{"formula": "MnCu7", "sg": "Fm-3m", "case": "neutral copper vacancy (V_Cu), lattice site 24d, (x, y, z) = (0, 0.25, 0.25), μ_Cu at the Cu-rich limit", "xc": "r2SCAN", "formation energy before relaxation [eV]": 1.20, "Δμ_tot [μ_B]": 0.2}
{"formula": "C15 ScAl2", "case": "neutral aluminum vacancy (V_Al), Al-rich growth conditions", "xc": "r2SCAN", "formation energy before relaxation [eV]": 2.24, "Δμ_tot [μ_B]": 0.0}